- gaseous ZrEt, name: ethylzirconium: ωB97M-V//ωB97X-D3(BJ) (remark: a ground state's spin is unsure) proportion of Zr 5s character in the vertically ionised molecular orbital 81 %, proportion of Zr 4d character in the vertically ionised molecular orbital 15 %, root-mean-square orbital radius r_rms of the electron removed by vertical ionization 2.1 Å